Computed values

orthorhombic SrTiSi2O7 [Cmcm], at 600 K by r2SCAN → median speed (heat carriers along the best direction) 2.7 km/s, median lifetime (heat carriers along the best direction) 0.47 ps